{"compound": "alpha-quartz SiO2", "space_group": "P3221", "system": "Zr on Si's site next to interstitial Li, charge 0, spin 1/2, about C2 symmetry, nucleus: O with 1 Si at 1.59 Å and 1 Zr at 1.95 Å, 1.95 Å from the atom with the most spin, mean of 2 alike", "method": "HSE06", "principal component of A(¹⁷O) with the smallest absolute value [MHz]": 2.14, "oxygen-17 hyperfine interaction tensor eigenvalue with the middle absolute value [MHz]": 5.26, "¹⁷O HFC principal value Aii (greatest in magnitude) [MHz]": 7.46, "core-polarization contribution to the ¹⁷O isotropic hyperfine coupling constant [MHz]": -0.60}
{"compound": "amorphous In-Zn oxide (In:Zn = 1:2)", "system": "O atom (neighbours In at 2.05 Å (which has 4 O), In at 2.20 Å (6 O), In at 2.45 Å (6 O), In at 2.49 Å (6 O); 2.19 Å from the defect) at an O vacancy (charge +2; the missing O was bonded to 2 In and 2 Zn; nearest metals In at 2.2 Å, Zn at 2.2 Å, In at 2.3 Å, Zn at 2.8 Å and Zn at 3.4 Å)", "method": "LAK on r2SCAN geometries", "remark": "such values missed their lab check; a learned potential made the glass", "¹⁷O quadrupolar coupling constant C_Q [MHz]": 4.46, "asymmetry ηQ of the quadrupole coupling tensor": 0.48}
{"compound": "wurtzite ZnO", "space_group": "P6_3mc", "system": "complex of an aluminum-for-zinc substitution and a lithium-for-zinc substitution, Cs geometry, charge q = 0", "method": "r²SCAN", "average distance between the defect Al atom and 4 neighboring O atoms [Å]": 1.790, "average distance between the defect Li atom and 3 neighboring O atoms [Å]": 1.951, "net integrated spin magnetization [Bohr magnetons]": 0}
{"compound": "amorphous Ga-Zn mixed oxide with a molar Ga-to-Zn ratio of 1:2", "system": "O atom (bonded to 1 Ga and 3 Zn; 3.33 Å from the defect) at an O vacancy (charge +2; the missing O was bonded to 4 Zn; nearest metals Zn at 1.9 Å, Zn at 2.1 Å, Zn at 2.4 Å, Zn at 3.0 Å and Zn at 3.3 Å)", "method": "r²SCAN", "remark": "such values missed their lab check; a learned potential made the glass; the sign means little, as η is near 1", "¹⁷O quadrupolar coupling constant C_Q [MHz]": 3.00, "asymmetry ηQ of the quadrupole coupling tensor": 0.91}
{"compound": "(-111)-oriented monoclinic ZrO2 after surface hydroxylation (4.5 × 10¹⁴ OH/cm² in bridging sites)", "system": "C atom (bonded to 2 H, C and Ru) of intact adsorbed RuCpEt(CO)2, surface coverage 0.75 nm⁻²", "method": "HSE06 ΔSCF on r2SCAN+rVV10 geometries", "remark": "not checked against measurements", "core-level C 1s binding-energy shift (relative to C bonded to 2 H, C and Ru in gaseous RuCpEt(CO)2) [eV]": -0.14}
{"compound": "zero-bias junction of FE Hf0.5Zr0.5O2(001) (Pca2_1) with O-terminated RuO2(100) on both sides", "system": "8 cation planes thick, ordered alloy, rutile RuO2 strained to fit the film, abrupt single-domain model, polarization counted from cubic fluorite, with 1 O added for each outermost cation at its top interface, polarized toward the top interface", "method": "PBEsol with a finer k-mesh on r2SCAN+rVV10 geometries", "remark": "not checked against measurements; an energy is sensitive to spin; the reference film became distorted at an interface; includes any change in the interface's reconstruction", "uncorrected oxygen incorporation energy at the stoichiometric interface with respect to O2 at 0 K [eV per O added]": -0.24}
{"compound": "amorphous In-Ga-Zn oxide (In:Ga:Zn = 2:1:1)", "system": "Ga atom (bonded to 4 O; to 5 O without the defect; 2.95 Å from the defect) at an O vacancy holding one H (charge +1; as H on metal; the missing O was bonded to 1 In, 2 Ga and 1 Zn; nearest metals Ga at 1.8 Å, Zn at 1.8 Å, In at 2.2 Å, Ga at 2.9 Å and In at 3.7 Å)", "method": "LAK on r2SCAN geometries", "remark": "such values missed their lab check; a learned potential made the glass", "nuclear quadrupole coupling constant C_Q of ⁷¹Ga [MHz]": 19.9}
{"compound": "amorphous oxide with a metal composition of In:Ga:Zn = 1:4:1", "system": "O atom (of those within 4 Å) whose 1s level changes most at an O vacancy (charge +2)", "method": "LAK with a full core hole on r2SCAN geometries", "remark": "such values missed their lab check; a learned potential made the glass; most sites include a lasting rearrangement of the glass", "site-averaged oxygen K-edge X-ray absorption centroid shift (3 sites bonded to 1 gallium and 2 zinc atoms, each referenced to the same atom without the defect) [eV]": 0.08, "site-averaged oxygen K-edge X-ray absorption centroid shift (3 sites bonded to 2 indium and 2 gallium atoms, each referenced to the same atom without the defect) [eV]": -0.21, "site-averaged oxygen K-edge X-ray absorption centroid shift (5 sites bonded to 1 indium and 2 gallium atoms, each referenced to the same atom without the defect) [eV]": 0.19, "centroid shift of the O K-edge X-ray absorption, same atom with versus without the defect, mean over 3 sites bonded to 1 In, 1 Ga and 1 Zn [eV]": -0.36}
{"compound": "Si(100)-(2×1)-H phase with all dimers doubly occupied as H–Si–Si–H", "system": "band of the antisymmetric N-C stretch of CH3 bonded to N (mixed with the rock of CH3 bonded to N; one mode per cell) at the reacting site after the step Si-H* + Mo(NtBu)2(NMe2)2 → Si-Mo(NtBu)2(NMe2)* + HNMe2, cell area 1.2 nm²", "method": "PBEsol", "remark": "the product may have lower forms", "average length of the stretching bonds [Å]": 1.450}
{"compound": "theta-Al2O3", "space_group": "C2/m", "system": "complex of a nitrogen-for-oxygen substitution and hydrogen in an interstitial position, charge +1, spin 1/2, on the O site with 3 Al at a mean 1.79 Å, about C1 symmetry, nucleus: Al with 5 O at 1.87 to 2.03 Å and 1 N at 1.91 Å, 1.91 Å from the atom with the most spin", "method": "PBEsol on HSE06 geometries", "remark": "this charge is never the stable one; the isotropic part lacks core polarization", "a_iso(²⁷Al) [MHz]": -25.8, "b(²⁷Al) = (A∥ − A_iso)/2 [MHz]": 0.82}
{"compound": "W2N", "space_group": "I4_1/amd", "system": "freestanding 1.13-nm-thick (101)-oriented thin film, 18 atomic layers thick, W termination on both surfaces, each cut 0.94 Å above the underlying N/W plane", "method": "PBEsol on rescaled r2SCAN geometries", "remark": "functionals differ widely on its moments", "electronic density of states at the Fermi energy, N(EF) [states/(eV atom)]": 0.687}
{"compound": "RhSi", "space_group": "Pnma", "system": "S trapped at a vacancy of Rh", "method": "r2SCAN+rVV10 on rescaled r2SCAN geometries", "remark": "not checked against measurements", "log10 of the vacancy-to-host-atom ratio at which half of the sulfur is trapped at 100 °C": -47.7, "log10 of the vacancy-to-host-atom ratio at which half of the sulfur is trapped at 400 °C": -26.8, "log10 of the vacancy-to-host-atom ratio at which half of the sulfur is trapped at 800 °C": -17.1}
{"compound": "β-Ga2O3", "space_group": "C2/m", "system": "C on O's site next to Sn on Ga's site, charge +1, on the O site with 3 Ga at 1.84 to 1.94 Å and the Ga site with 6 O at 1.94 to 2.07 Å, atom: Ga with 3 O at 1.85 to 1.89 Å and 1 C at 1.94 Å, 1.9 Å from the defect", "method": "HSE06 ΔSCF on r2SCAN geometries", "remark": "such values missed their lab check, which had only other elements", "Ga 2p binding energy shift with respect to the corresponding site in the pristine bulk [eV]": -0.16, "Ga 2p XPS chemical shift vs. the mean of all gallium sites in the defect-free crystal [eV]": -0.12}
{"compound": "3C-SiC", "system": "rhodium-for-silicon substitution, 3C polytype, charge -1, spin 1, about Cs symmetry, nucleus: C with 3 Si at 1.84 to 1.87 Å and 1 Rh at 2.02 Å, 2.02 Å from the atom with the most spin, the higher in isotropic coupling's size of 2 such", "method": "DD-PBE0 on HSE06 geometries", "remark": "the ground state is unsure", "¹³C isotropic hyperfine parameter a_iso [MHz]": 1.61, "¹³C anisotropic hyperfine parameter b (A∥ = a + 2b) [MHz]": 4.64, "spin-up minus spin-down electron count in the atom's Voronoi cell [electrons]": 0.117}
{"compound": "amorphous In-Ga mixed oxide with a molar In-to-Ga ratio of 1:2", "system": "Ga atom (neighbours O at 1.84, 1.88, 1.95 and 1.97 Å; H at 1.80 Å; nearest metal Ga at 2.76 Å; 1.8 Å from the defect) at interstitial H (charge -1; as H on metal; nearest metals Ga at 1.8 Å, In at 2.0 Å, In at 2.1 Å, Ga at 3.0 Å and Ga at 3.6 Å)", "method": "HSE06 ΔSCF on r2SCAN geometries", "remark": "not checked against measurements; a learned potential made the glass; usually not the lowest form at this charge; without the cell's charged background, about 0.2 eV higher per unit of positive charge", "gallium 2p core-level binding energy minus its mean value in the film without defects [eV]": 0.05}
{"compound": "wurtzite AlN", "space_group": "P6_3mc", "system": "complex of a gallium-for-aluminum substitution and an yttrium-for-aluminum substitution, charge +1, spin 1/2, about C1 symmetry, nucleus: N with 2 Al at 1.91 to 1.95 Å, 1 Ga at 1.97 Å and 1 Y at 2.20 Å, with the most spin", "method": "HSE06", "isotropic hyperfine parameter A_iso of ¹⁴N [MHz]": 26.8, "¹⁴N anisotropic hyperfine constant b (A∥ = a + 2b) [MHz]": 33.1, "¹⁴N quadrupole coupling constant e²qQ/h [MHz]": 4.44, "asymmetry of the EFG tensor": 0.24, "spin-up minus spin-down electron count in the atom's Voronoi cell [electrons]": 0.691, "local s-channel spin population (PAW-sphere projection) [electrons]": 0.018}
{"compound": "the reaction SiH* → H* + Si* on Si-terminated Mo3Si(110) precovered with 14.8 Si per nm²", "system": "1.35 nm² cell", "method": "rev-vdW-DF2", "remark": "not checked against measurements; an adsorbed state may be short-lived; the surface itself rearranges; the layer has a lower arrangement that the search missed", "ΔEr (each adsorbed species calculated separately) [eV]": -0.06}
{"compound": "amorphous Ga-Zn mixed oxide with a molar Ga-to-Zn ratio of 5:1", "system": "O atom (bonded to 2 Ga and 1 Zn at 1.79 to 1.97 Å) (the higher in coupling of 2 such), undefected host, quenched structure no. 3", "method": "r²SCAN", "remark": "such values missed their lab check; a learned potential made the glass", "¹⁷O quadrupolar coupling constant C_Q [MHz]": 5.62, "asymmetry ηQ of the quadrupole coupling tensor": 0.61}
{"compound": "Al3Ti", "space_group": "I4/mmm", "system": "free-standing 0.86 nm diameter [110] nanowire, D022 structure, 20 atoms per repeat, as Al15Ti5, 300 K, current along the wire", "method": "PBEsol on rescaled r2SCAN geometries", "remark": "not checked against measurements", "conductance in the ballistic limit (Fermi energy shifted by -0.2 eV) [G₀]": 3.04, "conductance in the ballistic limit (Fermi energy shifted by -0.1 eV) [G₀]": 3.24, "conductance in the ballistic limit (Fermi energy shifted by +0.1 eV) [G₀]": 3.54, "conductance in the ballistic limit (Fermi energy shifted by +0.2 eV) [G₀]": 3.72}
{"compound": "lateral Al diffusion within the coincidence-lattice interface of Ir(111) on Ti-terminated TiN(111)", "system": "coincidence-site match of 16:13 surface cells, θ = 13.9°, TiN strain 0.8%, 0.8%", "method": "PBEsol", "remark": "the same calculation in r2SCAN missed its lab check; an idealized interface; metastable, as the host can rebuild around the defect", "Em(Al_Ir–V_Ir) along [-101] [eV]": 2.69, "Em(Al_Ir–V_Ir) along [1-21] [eV]": 2.69}
{"compound": "Nb", "space_group": "Im-3m", "system": "rhenium substitutional", "method": "PBEsol", "remark": "this method makes the host too soft in shear; a doubtful electronic state; this method missed its lab check", "dE_f/dε for biaxial strain in the (110) plane, tension positive [meV/%]": 22, "formation energy change per unit tensile strain under [100] uniaxial stress [meV/%]": 14}
{"compound": "the gas-phase reaction Zr(OtBu)4 + NH3 → Zr(NH2)(OtBu)3 + tBuOH", "method": "transition-state theory on ωB97M-V//PBE0-D3(BJ)", "remark": "not checked against measurements; the saddle lies below the separated products; the barrier from the reactants' complex may be much higher", "lg(k′/s⁻¹) at 200 °C and 100 Pa coreactant partial pressure, pseudo-first-order": -4.0, "lg(k′/s⁻¹) at 400 °C and 100 Pa coreactant partial pressure, pseudo-first-order": -2.8}
{"compound": "clean (0001) surface of ruthenium", "system": "band of the symmetric Ru-O stretch of O bonded to three Ru (the lower in wavenumber of 2 such; one mode per cell) at the reacting site after the step RuO4 → RuO3* + O*, cell area 1.0 nm²", "method": "r2SCAN+rVV10", "remark": "the product may have lower forms", "average length of the stretching bonds [Å]": 1.976, "Cartesian interatomic force constant along the bond [eV/Å²]": 9.6}
{"compound": "clean (100) surface of germanium with p(2×2) ordering of buckled dimers", "system": "surface Ge atom (bonded to 3 Ge, and to Pt of the adsorbate; 0.4 Å below the adsorbate-free surface's top heavy atom) beside reacted Pt(MeCp)Me3 (split into C8H13Pt (on Ge) and CH3 (on Ge)), surface coverage 0.78 nm⁻²", "method": "HSE06 ΔSCF on r2SCAN+rVV10 geometries", "remark": "its lab check passed, but had no case like this; a 3p hole stands in for the 3d one; other products may be lower", "Ge 3d5/2 BE (vs. E_vac of the adsorbate-free surface, one-point calibration to experiment) [eV]": 33.96, "binding energy offset of the germanium 3d5/2 photoemission peak from the substrate's own peak [eV]": 0.14}
{"compound": "initially bare α-MoO3(010), after replacing 5.4 O per nm² by S", "system": "1.29 nm² surface cell", "method": "RPBE//r2SCAN+rVV10", "remark": "the slab may be too thin", "shift of the vacuum level from the unmodified surface, relative to the potential deep in the slab [eV]": -0.78}
{"compound": "hydroxylated monoclinic HfO2(-111), with 2.3 terminal OH, 2.3 bridging OH and 2.3 H2O per nm²", "system": "C atom (in C2H6In; bonded to 3 H and In; one of 2 alike) of the adsorbed product of the step O-H* + InMe3 → O-InMe2* + CH4, coverage 0.76 per nm²", "method": "r2SCAN ΔSCF on r2SCAN+rVV10 geometries", "remark": "not checked against measurements; the product may have lower forms", "C 1s XPS chemical shift vs. gas-phase In(CH3)3 (C bonded to 3 H and In) [eV]": -0.60, "initial-state part of the C 1s shift relative to C bonded to 3 H and In in gaseous InMe3 [eV]": 0.25, "ΔEFS(C 1s) relative to C bonded to 3 H and In in gaseous InMe3 [eV]": -0.85}
{"compound": "β-Si3N4", "space_group": "P63/m", "system": "P on Si's site next to Ti on Si's site, charge 0, spin 1/2, about C1 symmetry, nucleus: P with 4 N at 1.58 to 1.67 Å, part of the defect, 3.01 Å from the atom with the most spin", "method": "PBEsol on HSE06 geometries", "spin-up minus spin-down electron count in the atom's Voronoi cell [electrons]": 0.017}
{"compound": "cubic diamond (C)", "system": "selenium substitutional, total magnetic moment 0 μB for q = 0 and 1 μB for q = -1, metastable configuration at q = 0", "method": "r²SCAN", "remark": "one charge would lose its carrier to a band; from an extrapolated curve; such values missed their lab check", "ΔE_rel at q = -1, initial geometry q = 0 [eV]": 0.30, "mean number of phonons emitted (Huang–Rhys factor) on relaxing in charge state -1 from the charge 0 geometry": 10}
{"compound": "the (110) surface of non-polar orthorhombic (Pbcn) Hf0.5Zr0.5O2", "system": "with water at a chemical potential of -1.5 eV from a free molecule's energy at 0 K, lowest termination found", "method": "r2SCAN+rVV10", "remark": "this method missed its lab check", "surface free energy [J m⁻²]": 1.31}
{"compound": "amorphous SiO2 on amorphous InGaZnO4 (model 2)", "system": "In atom (bonded to 5 O at 2.05 to 2.21 Å; 1.8 Å from the defect's centre; 1.4 Å into the amorphous InGaZnO4 from the interface) at a Ga vacancy with added H (charge -2; 1.1 Å into the amorphous InGaZnO4 from the interface) in a stack", "method": "HSE06", "remark": "one small model of the interface; includes a wider rearrangement of the stack; atoms move off their sites", "net charge on In from ground-state IAO population analysis [e]": 1.25}
{"compound": "reaction Co(iPr-dad)2(g) + 3/2 Al(CH3)2Cl(g) → CoAl(s) + 1/2 AlCl3(g) + 13/6 CH3CHCH2(g) + 5/2 C2H4(g) + 4 HCN(g) + 7/2 CH4(g)", "system": "iPr-dad: 1,4-diisopropyl-1,4-diazabutadiene", "method": "r2SCAN+rVV10//rev-vdW-DF2", "remark": "this method missed its lab check, putting depositions too far uphill", "reaction energy (electronic) [eV]": 6.92, "free energy of reaction, ΔGr, at 200 °C and a partial pressure of 1 bar for each gas [eV]": -1.30, "free energy of reaction, ΔGr, at 300 °C and a partial pressure of 1 bar for each gas [eV]": -2.84, "free energy of reaction, ΔGr, at 400 °C and a partial pressure of 1 bar for each gas [eV]": -4.36}
{"compound": "bare Ir(100) following oxygen adsorption, 27.2 × 10¹⁴ cm⁻² O added", "system": "removal of one surface atom as IrO3(g), 1.18 nm² surface cell", "method": "r2SCAN+rVV10", "remark": "not checked against measurements; a rebuilt layer, which a real surface needn't reach; an upper bound", "lowest removal energy found among the sites, with any ligands supplied by the surface [eV]": 5.96}